Calculated properties

With DFT (PBE), we obtain for InAlO3 (R3m, rhombohedral) a volume of 11.2 Å³ per atom.

Calculations on MgZn7O8 (Cm, monoclinic) (+2% uniaxial strain along [100]) with PET-OMat-S+D3(BJ) (machine-learned potential) yield a volume of 12.2 Å³ per atom.

With TPSS, we obtain for defect chalcopyrite HgAl2Se4 (at 2 GPa) a calculated band-gap energy of 1.76 eV.

Calculations on In6Ga2Te3Se5 (Pm, monoclinic) (-1% biaxial strain in the (001) plane) with PBE+D3(BJ) yield a strain-induced change in total energy of 1.387 meV per atom and a mean in-plane stress σ∥ (positive = tensile) of -0.724 GPa.